Computed values

Crystal; Space group; Case; Method; Remark; Result
V₂N; No. 136; -; mBEEF; -; average DOS within approximately ±0.4 eV of the Fermi level 0.815 states/eV per atom
ordered In₀.₆₂₅Ga₀.₃₇₅Te; No. 139; -; hybrid DFT (HSE06); -; average DOS within approximately ±0.4 eV of the Fermi level 0.360 states/eV per atom
La₂ZnN₂; No. 139; P_N, on 1 of 10 sublattice sites; DFT (r2SCAN); -; average DOS within approximately ±0.4 eV of the Fermi level 0.323 states/eV per atom
Ba₂Sr₂Pd; No. 123; neutral Hᵢ, 30-atom simulation cell; hybrid DFT (HSE06); -; average DOS within approximately ±0.4 eV of the Fermi level 0.647 states/eV per atom
Ta₂Nb₂Mn; No. 139; neutral V_Ta, 25-atom simulation cell; v2-sregTM; -; average DOS within approximately ±0.4 eV of the Fermi level 1.030 states/eV per atom
Hf4In2BN; P-3m1; -; rVV10; -; average DOS within approximately ±0.4 eV of the Fermi level 0.392 states/eV per atom
Cu₆BiO₈; No. 225; neutral Cᵢ, 30-atom simulation cell; hybrid DFT (HSE06); -; average DOS within approximately ±0.4 eV of the Fermi level 0.335 states/eV per atom
AgSn₂Sb₃; No. 9; neutral V_Sn (site 1 of 2), 36-atom simulation cell; HISS; doubtful: a label or description may not fit the structure that was computed; average DOS within approximately ±0.4 eV of the Fermi level 0.096 states/eV per atom
Sr₂Pd₄GeBi₃; No. 115; neutral Pd_Bi (5-fold site), 30-atom simulation cell; HSE12; -; average DOS within approximately ±0.4 eV of the Fermi level 0.409 states/eV per atom
Cu3Au-type MnPt₃; -; Ru_Pt, on 1 of 24 sublattice sites; TM; doubtful; "average DOS within approximately ±0.4 eV of the Fermi level 0.798 states/eV per atom; spin polarisation of the electronic states near the Fermi level 26.77 %; total spin moment per cell 32.27 μB; maximum local spin moment 3.810 μB"
TiCoAl₄; No. 38; neutral Al_Co, 36-atom simulation cell; optB88-vdW; -; average DOS within approximately ±0.4 eV of the Fermi level 0.529 states/eV per atom
HfSb₂; No. 129; -; DFT (PBEsol); -; average DOS within approximately ±0.4 eV of the Fermi level 0.344 states/eV per atom
Sc₂Ti₂BiSb; No. 107; -; DFT (PBEsol); -; average DOS within approximately ±0.4 eV of the Fermi level 1.104 states/eV per atom
Au₄AlP₁₀; No. 160; neutral V_Au (4-fold site), 30-atom simulation cell; rMS-RPBEl; -; average DOS within approximately ±0.4 eV of the Fermi level 0.237 states/eV per atom
Rh₅Ge₂Si; No. 55; Ga_Si, on 1 of 4 sublattice sites; DFT (PBEsol); -; average DOS within approximately ±0.4 eV of the Fermi level 0.536 states/eV per atom
Nb₃Mo; No. 123; neutral V_Nb (next to 4 Mo and 4 Nb), 32-atom simulation cell; DFT (PBEsol); -; average DOS within approximately ±0.4 eV of the Fermi level 1.052 states/eV per atom
HfCoIn₅; No. 123; Al_In (12-fold site), on 1 of 20 sublattice sites; rev-vdW-DF2; -; average DOS within approximately ±0.4 eV of the Fermi level 0.485 states/eV per atom
Ta₅Nb₅C₂N₃; No. 156; Ge_C (site 1 of 2), doped with 25% germanium; DFT (PBEsol); -; average DOS within approximately ±0.4 eV of the Fermi level 0.440 states/eV per atom
Ca₂LaIn₉; No. 123; -; r²SCAN+SOC; -; average DOS within approximately ±0.4 eV of the Fermi level 0.472 states/eV per atom
Ca₃Ru₄Ge₄; No. 217; neutral Ge_Ca, 44-atom simulation cell; DFT (LDA); -; average DOS within approximately ±0.4 eV of the Fermi level 0.549 states/eV per atom
Sc₂TiNbGe₂; No. 115; Y_Sc, on 1 of 8 sublattice sites; r²SCAN+SOC; -; average DOS within approximately ±0.4 eV of the Fermi level 0.692 states/eV per atom
Hf₄Ta₂Al₃C₃; No. 15; neutral V_Al (site 1 of 2), 24-atom simulation cell; BEEF-vdW; -; average DOS within approximately ±0.4 eV of the Fermi level 0.465 states/eV per atom
PdAu₄SnAs₂; No. 71; -; rev-vdW-DF2; -; average DOS within approximately ±0.4 eV of the Fermi level 0.432 states/eV per atom
Au₂AgZn; No. 123; neutral Au_Zn, 32-atom simulation cell; DFT (PBEsol); -; average DOS within approximately ±0.4 eV of the Fermi level 0.270 states/eV per atom